First-principles data

Q: What does ωB97M-V/SMD//B3LYP-D4 with no outer waters and a literature proton hydration energy give for the 2+/1+ couple of [NiF(H₂O)₅] in water (remark: this method missed its lab check; the method's mean absolute error on like measurements is 0.49 V)?
A: The standard reduction potential vs SHE is 3.20 V.

Task: estimate the PBE0-D3(BJ)/SMD//B3LYP-D4 with no outer waters and a literature proton hydration energy result for aqueous [Ni(HO₂)(H₂O₂)(O₂)(H₂O)₃] + e⁻ = [Ni(HO₂)₃(H₂O)₃]⁻ (ligand, in any protonation state: peroxide) (remark: the same calculation in ωB97M-V/SMD missed its lab check; the method's mean absolute error on like measurements is 0.38 V; a ligand is largely a radical, so the oxidation state is only formal).
Answer: standard reduction potential vs SHE 0.00 V

Task: estimate the r2SCAN-D4/SMD//B3LYP-D4 with 12 explicit outer waters result for the half-cell reaction [Cu(C₉H₆NO)(H₂O)₃]⁺(aq) + e⁻ ⇌ [Cu(C₉H₆NO)(H₂O)](aq) + 2 H₂O in water (ligand, in any protonation state: 8-hydroxyquinolinate) (remark: the method's mean absolute error on like measurements is 0.30 V).
Answer: standard reduction potential vs SHE -0.18 V

Q: What does LC-ωPBE-D3(BJ)/SMD//B3LYP-D4 with no outer waters and a literature proton hydration energy give for the 2+/1+ couple of [Ce(SO₄)(H₂O)₇] in water (ligand, in any protonation state: sulfate) (remark: the same calculation in ωB97M-V/SMD missed its lab check; the method's mean absolute error on like measurements is 0.44 V)?
A: The standard reduction potential vs SHE is 2.65 V.

Task: estimate the ωB97M-V/SMD//B3LYP-D4 with no outer waters result for the reduction [VOCl₂(OH)(H₂O)]⁻ + H₂O + H⁺ + e⁻ = [VCl₂(OH)₂(H₂O)₂]⁻ in aqueous solution (remark: this method missed its lab check; the method's mean absolute error on like measurements is 0.49 V).
Answer: standard reduction potential vs SHE 0.33 V

Q: What does ωB97M-V/SMD//B3LYP-D4 with no outer waters and a literature proton hydration energy give for the aqueous half-reaction [MoO2Cl2(OH)(H2O)]⁻ + e⁻ ⇌ [MoOCl2(OH)3]²⁻ (remark: this method missed its lab check; the method's mean absolute error on like measurements is 0.49 V)?
A: The standard reduction potential vs SHE is -0.18 V.

Task: estimate the LC-ωPBE-D3(BJ)/SMD//B3LYP-D4 with no outer waters and a literature proton hydration energy result for the [TiF₃(OH)(H₂O)₂]/[TiF₃(OH)(H₂O)₂]⁻ redox pair in water (remark: the same calculation in ωB97M-V/SMD missed its lab check; the method's mean absolute error on like measurements is 0.44 V).
Answer: standard reduction potential vs SHE -0.63 V

Q: What does DLPNO-CCSD(T)/CBS//B3LYP-D4 plus ωB97M-V/SMD solvation with no outer waters give for the aqueous half-reaction [TeOF3(OH)2]⁻ + 2 H⁺ + 2 e⁻ ⇌ [TeF3(OH)2]⁻ + H2O (remark: the same calculation in ωB97M-V/SMD missed its lab check; the method's mean absolute error on like measurements is 0.29 V)?
A: The standard reduction potential vs SHE is 1.09 V.